Simulation summary

Hf3Si2 [P4/mbm], Ir_Si, 1 in 12; DFT-PBEsol; density of states within about 0.4 eV of the Fermi level 0.688 states/eV per atom
tetragonal SrRuO3 [I4/mcm], Hf_Ru, 1 in 8; DFT (r2SCAN); density of states within about 0.4 eV of the Fermi level 0.248 states/eV per atom; spin polarisation near the Fermi level -85.97 %; net spin moment of the cell 14 μB; largest spin moment on one atom 1.351 μB